Simulation summary

compound, symmetry, method, result
CsAgGeF6, P312, r2SCAN, electron density of states mass 0.64 m_e; effective density of conduction states at 300 K 1.3e+19 per cm³; distance to the next conduction band 3.47 eV; hole mass 48 m_e; hole density of states mass 36 m_e; effective density of valence states at 300 K 5.4e+21 per cm³
BaCu2Sb3, I4/mmm, r2SCAN+rVV10, plasma frequency 5.32 eV; rms Fermi velocity 10.6 ×10⁵ m/s; resistivity times mean free path 19.7 ×10⁻¹⁶ Ω m²; lowest plasma frequency 1.05 eV; highest plasma frequency 6.48 eV; resistivity times mean free path along best axis 13.4 ×10⁻¹⁶ Ω m²
Ba2RhIr3Sn4, P-4m2, r2SCAN, formation energy -0.53 eV per atom
PdCu2Zn4, I4/mmm, r2SCAN, formation energy -0.17 eV per atom